Calculated properties

CdTe (F-43m) with Br on 1.56% of the Te sites (2.3×10²⁰ cm⁻³), periodic array of neutral dopants, at the undoped r2SCAN+rVV10 lattice, site symmetry -43m by r2SCAN (remark: not checked against measurements) → mean nearest-neighbour distance of bromine 2.942 Å, deviation of the bromine position from the ideal site 0.00 Å, average first-nearest-neighbor (1NN) distance at the host site prior to substitution 2.822 Å